DFT results

When an O atom (bonded to 1 In and 2 Ga; 2.71 Å from the defect) at an O vacancy (charge +2; the missing O was bonded to 2 In, 1 Ga and 1 Zn; nearest metals In at 2.3 Å, In at 2.5 Å, Ga at 2.5 Å, Zn at 2.5 Å and In at 3.3 Å) in non-crystalline In–Ga–Zn oxide with [In]:[Ga]:[Zn] = 1:2:1 is calculated with DFT (r2SCAN) (remark: not checked against measurements; a learned potential made the glass; without the cell's charged background, about 0.2 eV higher per unit of positive charge; with the core hole its sign may differ), the O 1s XPS binding energy shift (initial-state approximation) referenced to the mean of all O sites in the defect-free film is 0.56 eV and the initial-state O 1s core-level binding energy shift relative to the same atom in the defect-free structure is 0.48 eV.

We ran r2SCAN+rVV10 on rescaled rev-vdW-DF2 geometries on outward H diffusion at stepped Rh(211) (9.9 H/nm² adlayer (7 per cell), initial state: weakest-bound atom at its most stable site up to 2.15 Å deep, final state: at its most stable surface site, others adsorbed throughout) (remark: not checked against measurements; the slab may have a lower magnetic state; the saddle leads to a state with another adatom moved) and found that its E_a (overall, without ZPE) is 0.15 eV.